Calculated properties

crystal; symmetry; functional; mean distance from the Li site to its 2 nearest neighbours [Å]
LiCu7O4; C2/m, No. 12; GGA-PBEsol; 1.803
InLi7O4; C2/m; GGA-PBE; 1.840